Computed values

| compound | symmetry | system | method | remark | result |
|---|---|---|---|---|---|
| amorphous In-Ga-Zn-O (In:Ga:Zn = 3:1:2) | - | O atom (bonded to 3 In and 1 Ga; 3.24 Å from the defect) at interstitial H (charge +1; as a hydroxyl; nearest metals Ga at 2.3 Å, In at 2.7 Å, In at 2.7 Å, In at 2.9 Å and In at 2.9 Å) | r2SCAN meta-GGA | not checked against measurements; a learned potential made the glass; includes a lasting rearrangement of the glass; without the cell's charged background, about 0.2 eV higher per unit of positive charge; with the core hole its sign may differ | initial-state O 1s core-level binding energy shift relative to the O average in the defect-free film 0.33 eV; defect-induced initial-state shift in the O 1s binding energy of the same atom -0.54 eV |
| O-doped cubic BN (F-43m) with 6.25% of the N sites substituted (5.3×10²¹ cm⁻³) | - | periodic array of neutral dopants, at the undoped r2SCAN lattice, no spin-orbit coupling | r2SCAN meta-GGA | not checked against measurements | valence-band shift ΔE_v relative to the undoped crystal, aligned at the host cores -0.237 eV; Bloch character retained by the valence band edge 98 %; O share of the VB edge 3.8 %; E_C(doped) − E_C(undoped) with the host cores aligned -0.185 eV; remaining spectral weight at the bottom of the conduction band 98 %; CBM weight on O 3.2 % |
| alpha-cristobalite SiO2 (101) surface carrying 4.9 × 10¹⁴ single silanols/cm² | - | band of the O-H stretch of weakly hydrogen-bonded OH bonded to Si (the higher in wavenumber of 2 such; 2 modes per cell) at the reacting site before the step O-H* + SiMe3(OMe) → O-SiMe2(OMe)* + CH4, 1.6 nm² cell | DFT (PBEsol) | not checked against measurements | infrared intensity per cell for polarization perpendicular to the surface 2.6 km/mol |
| amorphous InGaZnO4 (cooled at 270 K/ps) | - | O atom (neighbours Zn at 1.93 Å (which has 4 O), Zn at 2.09 Å (4 O), In at 2.18 Å (4 O), In at 2.23 Å (6 O); 3.15 Å from the defect) at an O vacancy (charge 0; the missing O was bonded to 2 In and 1 Ga; nearest metals In at 1.7 Å, In at 1.8 Å, Ga at 2.4 Å, Ga at 3.5 Å and In at 3.7 Å), 1 eV broadening, energy scale calibrated to ZnO's measured peak | r2SCAN with a full core hole | such values missed their lab check; a learned potential made the glass; includes a lasting rearrangement of the glass | X-ray absorption onset E_onset at the O K edge (0.25 Mb criterion) 531.38 eV; center of mass of the O K-edge XAS spectrum between 528 and 548 eV 538.33 eV; 1st peak energy in O K-XANES (of 4 peaks) 533.8 eV; energy of the 2nd of 4 peaks in the O K-edge XANES 538.0 eV; O K-edge photoabsorption peak location (no. 3 of 4) 541.5 eV; O K-edge NEXAFS peak position (4th of 4) 545.4 eV |
| CH3 loss from Si(CH3)2(OC(CH3)(CHC(CH3)(O)))* to give Si(CH3)(OC(CH3)(CHC(CH3)(O)))* and CH3* on Cu(111) | - | - | harmonic transition-state theory on optB88-vdW//rev-vdW-DF2 | the same calculation in rev-vdW-DF2 missed its lab check on barriers | log10 of the forward rate constant in s⁻¹ at 200 °C 0.6; log10 of the forward rate constant in s⁻¹ at 300 °C 2.8; log10 of the forward rate constant in s⁻¹ at 400 °C 4.4; log10(k_rev/s⁻¹) at 300 °C, per site at unit coverages 9.8 |
| SiH3SiH2SiH2 adsorbate on Si-terminated NiSi2(111) bearing 8.7 Cl atoms nm⁻² | - | 1.15 nm² cell | optB88-vdW//rev-vdW-DF2 | the same calculation in rev-vdW-DF2 missed its lab check on clean surfaces; the surface itself rearranges; the layer rearranges into a higher form than its reference, and a lower one may exist | energy of formation from SiH4(g) and H2(g) 0.54 eV |
| clean Au(111) surface | - | Cl atom (in ClMoO2; bonded to Mo) of the adsorbed product of the step MoO2Cl2 → MoO2Cl* + Cl*, coverage 0.86 per nm² | r2SCAN ΔSCF on r2SCAN+rVV10 geometries | its lab check passed, but had no case like this; the real surface's full reconstruction is left out; the product may have lower forms | Cl 2p3/2 core-level binding energy (CLBE, Fermi-level reference, aligned to one measured peak) 198.24 eV |
| organosilicate glass (SiCOH) with CH2 as a quarter of its bridges (modelled as Si32C16O48H32) | - | reaction Si-C + HBr → Si-Br + H-C of one molecule with one Si-C bond, at one 1.87 Å bond picked for a low product, with the attacked Si bonded to 2 O and 2 C, and the leaving C to 2 H and 2 Si at angles of 103°, 114° and 116° to the bond | r2SCAN+rVV10 | barely checked against measurements; the glass is a bond-switching model; other bonds change too; probably about 0.2 eV too low, to judge by coupled cluster on molecules | E(TS) − E(free molecule) − E(empty glass) 2.93 eV; ΔE‡ relative to the molecule's lowest minimum beside the bond 3.33 eV |
| free-standing monolayer h-BN with one H-functionalized pore (six-atom ring vacancy, one H at each of the 6 rim sites) and a single H2S molecule on the sheet | - | at the transition state for passing through | r2SCAN+rVV10 | - | pore dilation, mean in-plane movement of the nearest H atoms away from the guest 0.12 Å; pore dilation, mean in-plane movement of the nearest B atoms away from the guest 0.06 Å |
| reactant complex of the gas-phase ligand exchange Cu(P(CH3)3)(acac) + Si2H6 → CuH(P(CH3)3) + CH3C(O)CHC(CH3)OSiH2SiH3 | - | singlet; acac: acetylacetonate | ωB97M-V//ωB97X-D3(BJ) | not checked against measurements | enthalpy at 298 K with respect to the infinitely separated reactants -28.3 kJ/mol |
| hydroxylated monoclinic ZrO2(001) (bridging OH density 7.5 nm⁻²) | - | band of the bend of OH bonded to two Zr (mixed with the antisymmetric Zr-O stretch of OH bonded to two Zr; symmetric Zr-O stretch of OH bonded to two Zr; the 4th highest in wavenumber of 4 such; 5 modes per cell), 1.1 nm² cell | r2SCAN+rVV10 | such values missed their lab check in r2SCAN+rVV10; less sure, as it couples to atoms that were held | lowest harmonic frequency in the band 467 cm⁻¹; harmonic vibrational frequency of the band's highest mode 507 cm⁻¹ |
| rhombohedral Bi2Se3 | R-3m, rhombohedral | Mg at an interstitial site (Mg_i), in the growth that favours it most, with chemical potentials relative to the elements of -2.21 eV for Mg | r2SCAN+rVV10 with HSE06 band edges | a lower state may be missing; not checked against measurements | formation energy at the VBM for charge state +2 -0.64 eV; formation energy (E_F = E_g/2) 0.17 eV |
| β-Si3N4(0001) termination carrying 6.0 NH2 + 6.0 NH per nm² | - | adsorbed product of the step N-H* + SiI4 → N-SiI3* + HI, coverage 0.67 per nm² | r2SCAN on r2SCAN+rVV10 geometries | the product may have lower forms | E_vac(with adsorbate) − E_vac(without adsorbate) 0.68 eV |
| a-Al2O3 with 7.2 surface OH sites per nm² | - | band of the O-H stretch of OH bonded to two Al (the higher in wavenumber of 2 such; one mode per cell), 1.1 nm² cell | rev-vdW-DF2 | such values missed their lab check in r2SCAN+rVV10; one small patch, and a learned potential made the glass | harmonic vibrational wavenumber ν̃ 3741 cm⁻¹ |
| product complex of the gas-phase abstraction Cu(Me-amd) + O → Cu(CH3NC(CH3)NCH2) + OH | - | triplet; Me-amd: N,N'-dimethylacetamidinate | ωB97X-D3(BJ) | - | C-H bond length (bond that breaks during the reaction) 5.13 Å; Mayer bond order (MBO) of the C–H bond cleaved during the reaction 0.00; O–H distance (bond formed in the reaction) 0.96 Å; O-H Mayer bond order (bond formed by the reaction) 0.96 |
| amorphous In-Ga-Zn-O (In:Ga:Zn = 1:4:1) | - | Ga atom (bonded to 5 O; 3.58 Å from the defect) at an O vacancy with one H 2.6 Å away (charge -1; as H on metal; the missing O was bonded to 1 In and 2 Ga; the metals nearest to the vacant site are Ga at 1.4 Å, In at 1.9 Å, Ga at 2.1 Å, Zn at 3.1 Å and Ga at 3.4 Å) | LAK on r2SCAN geometries | such values missed their lab check; a learned potential made the glass; metals trap two of the electrons, and in HSE06 such forms are almost never as stable as charge +1 | C_Q(⁷¹Ga) -27.5 MHz |